DFT results

## O-Si⁴⁺-O pathway for silicon migration around site 80 in glassy SiO2 (model A, θ(Si-O-Si) = 138° and 171°)
r2SCAN (CP2K, on a learned potential's structure) results
formation energy referenced to the atom in crystalline Si: 3.68 eV
energy after the jump minus energy before: 0.268 eV